First-principles data

formula	case	theory	remark	nuclear quadrupole coupling constant C_Q of ¹⁷O [MHz]
low-density a-InGaZnO4 (ρ = 5.53 g/cm³)	O atom (bonded to 3 In and 1 Zn; 3.85 Å from the defect) at an O vacancy (charge 0; the missing O was bonded to 4 In; nearest metals In at 2.0 Å, In at 2.1 Å, In at 2.5 Å, In at 2.5 Å and Ga at 3.5 Å)	HSE06 on r2SCAN geometries	such values missed their lab check; a learned potential made the glass	0.91